crystal	system	method	sphere-integrated magnetic moment on the O after 4.98 fs [μ_B]	sphere-integrated magnetic moment on the O after 10.54 fs [μ_B]	sphere-integrated magnetic moment on the O after 16.14 fs [μ_B]	sphere-integrated magnetic moment on the O after 24.48 fs [μ_B]	sphere-integrated magnetic moment on the O after 34.44 fs [μ_B]	sphere-integrated magnetic moment on the O after 44.01 fs [μ_B]
initially adsorbate-free Al(100) slab with O added at an areal density of 3.1 nm⁻²	recoil ejection of O from the surface, PKA: outermost O with 3 O–Al bonds to the surface, E_PKA = 10.07 eV, direction: outward normal, cell: 1.27 nm², temperature: 0 K, one trajectory	r²SCAN molecular dynamics	0.00	0.00	0.64	1.01	1.13	1.19